Computed values

DFT-r2SCAN run on LaMgZn (space group P-62m) finished: computed band gap = 0.0 eV
DFT-HSE06 run on sodium hexafluoroplatinate (Na2PtF6) (space group P321) finished: computed band gap = 5.0 eV
r²SCAN+rVV10 run on K3Ba2Sb3 (space group I-42m) finished: volume = 41 Å³/atom
DFT-PBEsol run on Cu2Ge2Yb (space group I4/mmm) finished: energy to lift an f electron into the empty bands, in the Hubbard-I limit = 6.6 eV
DFT-PBE run on GaHYbZn (space group P4/nmm) finished: formation energy = -0.4 eV/atom
r²SCAN+D4 run on I2La2Te (space group R-3m) finished: volume = 39 Å³/atom
r²SCAN+rVV10 run on RbAl3Te5 (space group Cm) finished: formation energy = -0.7 eV/atom
an independent-particle absorption spectrum (r²SCAN+rVV10, shifted to HSE06's gap) run on CuSe2Y (space group P3m1) finished: electronic permittivity by independent particles = 7.87, long-wave birefringence by independent particles = 0.007, long-wave refractive index by independent particles = 2.80, spread of the onset of absorption between polarisations = 0.19 eV, computed height of the onset of absorption above the band gap = 0.59 eV
DFT-r2SCAN run on Al2GaRh (space group P42/mnm) finished: density = 5.54 g/cm³, cohesive energy = 4.43 eV/atom, states at Fermi level = 0.167 per eV per atom
DFT-PBEsol run on H2NZr2 (space group P-3m1) finished: phonon-limited resistivity at 300 K along the best direction = 13.06 μΩ cm, ratio of the highest to the lowest resistivity by direction = 1.25, phonon-limited resistivity at 77 K by Ziman's formula = 1.39 μΩ cm, rise of the phonon-limited resistivity with temperature at 300 K = 0.44 % per K, Drude lifetime of the electrons at 300 K = 8.1 fs, plasma energy in PBEsol = 6.34 eV
DFT-HSE06 run on AlBeN3W (space group P3m1) finished: computed least direct gap = 2.27 eV
DFT-r2SCAN run on ScTi3CN3 (space group Pm-3m) finished: resistivity at 300 K of a square wire 8 nm wide in r2SCAN = 26.2 μΩ cm